Computed values

HSE06 hybrid DFT gives In5AgLa (No. 123) a density of states within about 0.4 eV of the Fermi energy of 0.353 states/eV per atom, a VRH shear modulus G of 22.45 GPa, an E_Hill of 59.06 GPa, an elastic modulus C11 of 92.94 GPa, an elastic modulus C12 of 22.66 GPa and an elastic modulus C13 of 40.05 GPa.
vdW-DF-cx predicts that CoIrBaB2 (No. 119) has a density of states within about 0.4 eV of the Fermi energy of 0.383 states/eV per atom.
r2SCAN meta-GGA predicts that BiPbZnSb (No. 9) has a density of states within about 0.4 eV of the Fermi energy of 0.181 states/eV per atom and a frequency of the highest optical mode at Γ in the computed cell of 197.3 cm⁻¹.
GGA-PBEsol gives FeCoSn2Si2 (C2) a density of states within about 0.4 eV of the Fermi energy of 0.715 states/eV per atom, a VRH shear modulus G of 81.77 GPa, an E_Hill of 207.6 GPa, a frequency of the highest optical mode at Γ in the computed cell of 313.8 cm⁻¹, a Hill-averaged Poisson ratio of 0.269 and a speed of sound (longitudinal, polycrystalline) of 5.833 km/s.